DFT results

Compound  System  Theory  Remark  log10 of the uptake rate ratio of W(110) to SiO2 at 150 °C  log10 of the uptake rate ratio of W(110) to SiO2 at 250 °C  log10 of the uptake rate ratio of W(110) to SiO2 at 350 °C
clean W(110) surface versus an a-SiO2 surface with 4.1 OH groups per nm²  initial uptake of tetraisopropoxohafnium after the inhibitor bis(dimethylamino)dimethylsilane (100 Pa; a full layer wherever it stays), under 10 Pa of precursor  transition-state theory on r²SCAN+rVV10 (no better than guessing on published processes)  this method missed its lab check on sticking probabilities; first steps on ideal surfaces, not a film's selectivity; one patch of a glass that a learned potential made; the slab has a lower form; this approach missed its lab check on selectivity; uptake on SiO2 may be too high; uptake on W(110) may be too high  -7.4  -6.3  -5.5